formula  symmetry  case  functional  remark  result
ZnHgCdSe₃(010) slab  Cm  8.4 Å film  r²SCAN  -  calculated lowest direct bandgap 1.508 eV
Cr3Si-type NiV₃  -  Ti dopant on a vanadium site (Ti_V), 1 in 24  GGA-PBEsol  -  density of electronic states g(E) within roughly 0.4 eV on either side of the Fermi level 1.286 states/eV per atom
Pt₂YMg(110) slab  P4/mmm  7.3 Å film  BLYP  doubtful  density of electronic states g(E) within roughly 0.2 eV on either side of the Fermi level 0.298 states/eV per atom
lithium thioantimonate  I-42m  W dopant on a Sb site (W_Sb), 1 in 8  r²SCAN+rVV10  -  M_tot per cell 1 μB; largest atomic spin magnetic moment 0.525 μB
chalcopyrite AgAlS2  I-42d  -  r²SCAN  -  C44 24.09 GPa; Poisson's ratio from the Hill-averaged bulk and shear moduli 0.368; polycrystalline longitudinal sound velocity 5.018 km s⁻¹; polycrystalline transverse sound velocity 2.294 km s⁻¹; θ_D from elastic constants 278.3 K
Ti2MoGe2Si4  C222  (001) surface, 19.6 Å film  HSEsol  -  WF 3.75 eV
Ni₂Pt₂CoMn(001) slab  P2/m  19.0 Å film  LDA  doubtful: it includes the strain energy of another functional's geometry  surface formation energy 1.84 J/m^2
In₃Ni₂  P-3m1  Nb dopant on a Ni site (Nb_Ni), 1 in 12  HSE  -  density of electronic states g(E) within roughly 0.4 eV on either side of the Fermi level 0.308 states/eV per atom
Sr4BiTe2Br  I4/mmm  (100) surface, 13.2 Å film  AM05  -  EA 1.91 eV
AgCsSe₄(010) slab  P2₁2₁2₁  8.9 Å film  HSE  doubtful: the cell's symmetry or starting geometry may have kept it from a lower structure  valence band maximum below the vacuum level 4.72 eV
Cu₂Y₂Mg(100) slab  P4/mbm  7.6 Å film  LDA  -  WF 2.85 eV
ZnSc₂N(001) slab  Cmcm  8.8 Å film  GAM  -  calculated bandgap energy 0.00 eV
HfCaN₂(11-20) slab  R-3m  11.4 Å film  HSE12s  -  calculated lowest direct bandgap 1.677 eV
Cu₄Te₂S  P2₁/m  neutral Cu-site vacancy (V_Cu) (site 2 of 3), 28-atom cell, from the pure elements  SG4  doubtful: it includes the strain energy of another functional's geometry  energy of formation 0.63 eV
MgY2HfO6  P21/c  P substituting for O (site 3 of 3), 1 in 24  HSE  -  calculated widest band gap in the vicinity of the Fermi level 2.573 eV; calculated HOMO-LUMO gap 1.810 eV; M_tot per cell 1 μB; largest atomic spin magnetic moment 0.471 μB
MnCs₂F₂Cl₄  I4/mmm  neutral Mn-site vacancy (V_Mn), 36-atom cell  PBEsol+DMFT  -  largest long-lived d-shell local moment in the paramagnetic state 3.149 μB; largest instantaneous d-shell magnetic moment 3.345 μB
In₅AgAuNi₅  Cm  Pt dopant on a Ni site (Pt_Ni) (site 1 of 3), 1 in 15  r²SCAN  -  density of electronic states g(E) within roughly 0.4 eV on either side of the Fermi level 0.452 states/eV per atom
CdBa₂S₃  Pnma  Ca dopant on a Ba site (Ca_Ba) (10-fold site), 1 in 16  HSE  doubtful: it includes the strain energy of another functional's geometry  substitution energy 0.77 eV
InZn₂Au₂(100) slab  P4/mbm  11.7 Å film  r²SCAN  -  surface formation energy 0.74 J/m^2
Al₂Cu₃Au₂  C2/m  -  r²SCAN  -  ΔH_f -0.21 eV per atom
NbTaK₂O₆  Fm-3m  -  HSE  -  θ_D from elastic constants 674.8 K
Ba₃SbO₆  R-3  neutral O self-interstitial (Oᵢ), 30-atom cell  v2-sregTM  -  density of electronic states g(E) within roughly 0.4 eV on either side of the Fermi level 0.529 states/eV per atom
Pt₅B₂  P-1  neutral B-site vacancy (V_B), 28-atom cell, B-rich  GGA-PBEsol  -  energy of formation 0.97 eV
WCuAl  P3112  -  LDA  -  density of electronic states g(E) within roughly 0.2 eV on either side of the Fermi level 0.629 states/eV per atom
Rh₃Si(101) slab  I4/mcm  8.6 Å film  MS1  -  density of electronic states g(E) within roughly 0.2 eV on either side of the Fermi level 0.803 states/eV per atom
Ir₃ZrY₂(10-10) slab  P6₃/mmc  14.6 Å film  HSE  -  density of electronic states g(E) within roughly 0.2 eV on either side of the Fermi level 0.448 states/eV per atom
Ga₂MgGeN₄  Amm2  -  r²SCAN  -  strong-absorption onset (α = 10 μm⁻¹) 3.697 eV; reflectance at 589 nm 17.04 %; optical constant n at 589 nm 2.397; extinction coefficient at 589 nm 0.132; optical constant n at 193 nm 2.865; extinction coefficient at 193 nm 1.029
CrMo₄W₄(010) slab  Fmmm  4.7 Å film  HSE  doubtful: it includes the strain energy of another functional's geometry  surface formation energy 3.77 J/m^2
Ca₂ZnNBi  P4/mmm  -  GGA-PBEsol  -  density of electronic states g(E) within roughly 0.4 eV on either side of the Fermi level 0.135 states/eV per atom; Hill-averaged shear modulus G_H 44.63 GPa; Hill-averaged Young's modulus 109.5 GPa; C11 119.3 GPa; C12 16.60 GPa; C13 53.58 GPa
Ga₄ZrSc  Imm2  -  PET-OMAD-S (machine-learned potential)  -  ΔH_f -0.62 eV per atom
Ni₄ZrP₂  P4₂/mnm  Nb dopant on a Zr site (Nb_Zr), 1 in 4  r²SCAN+SOC  doubtful: the average over energy may be far from the value at the Fermi level itself, and can even change the other way  density of electronic states g(E) within roughly 0.4 eV on either side of the Fermi level 0.681 states/eV per atom
rhombohedral lanthanum gallate  R-3c  Pb dopant on a Ga site (Pb_Ga), 1 in 8  vdW-DF-cx  -  M_tot per cell 0.977 μB; largest atomic spin magnetic moment 0.245 μB